Calculated properties

compound & symmetry & functional & ΔH$_f$ [eV per atom] \\
\hline
HfNbMo4 & Cmmm & r2SCAN meta-GGA & -0.11 \\
La$_2$InTe & Pmmm & r2SCAN+rVV10 & -1.16 \\